Calculated properties

Formula; Symmetry; System; Theory; Remark; Result
La3GeN; P4/mbm; (100) surface, 3.5 Å film; r2SCAN+rVV10+SOC; -; E_vac − EF 2.64 eV
EuRhSi3(100) surface; I4mm, no. 107; 4.2 Å thick; MACE-MPA-0 (machine-learned potential); -; surface energy σ 1.04 J m⁻²
AgCu4Sn; F-43m; neutral Ag vacancy, 24-atom cell, from the pure elements; LDA; doubtful: it includes the strain energy of another functional's geometry; ΔEf 1.02 eV
Co2NiCu3; P3m1; -; vdW-DF-cx; doubtful: it includes the strain energy of another functional's geometry; E_form 0.09 eV/atom